Computed values

Formula	Symmetry	Functional	Heat of formation [eV per atom]
monoclinic Y₈Co₂Zn₇	P2/m	DFT (r2SCAN)	-0.29
FeNiBe2	I4/mmm	DFT (r2SCAN)	-0.20